First-principles data

r²SCAN predicts that a ZrGe2Si(010) slab (Cmcm) (remark: on (010), next to Ge) has a ΔE‡_diss from H2(g) (r²SCAN) of 0.45 eV, a r2SCAN transition-state energy for H2 dissociation of 0.45 eV and an E_ads(dissociated H2, adjacent fragments, r2SCAN) of -0.42 eV.